Q: What does DFT (r2SCAN) give for La2Au2Zn in C2/m?
A: The mean atomic volume is 25.0 Å³/atom.

Q: What does r2SCAN+U+rVV10 give for Cs3AgCo2Cl8 in P-3m1?
A: The convex hull distance ΔE_hull is 27 meV per atom and the volumetric mass density is 3.57 g cm⁻³.